{"compound": "clean W(110)", "system": "full inhibitor layer of methanethiol (bound by MeSH → CH3S* + ½ H2), lateral cell area 1.48 nm², 8.1 molecules per square nanometre", "method": "r2SCAN+rVV10", "remark": "its electronic state is in doubt", "largest gap diameter with the least tightly bound molecule missing [Å]": 1.8, "surface coverage θ from the molecules' van der Waals radii": 0.99, "largest pinhole diameter [Å]": 0.6, "average adsorbate height above the surface (to the top atom of each molecule) [Å]": 4.1}